Simulation summary

Na2AgTlBr2Cl4 (P1, triclinic) by r2SCAN+SOC -> energy relative to the composition-weighted average of Na2AgTlCl6 and Na2AgTlBr6 in their R3 forms 2.735 meV per atom
Na2AgTlBr3Cl3 (P1, triclinic) by r2SCAN+SOC -> energy relative to the composition-weighted average of Na2AgTlCl6 and Na2AgTlBr6 in their R3 forms 5.016 meV per atom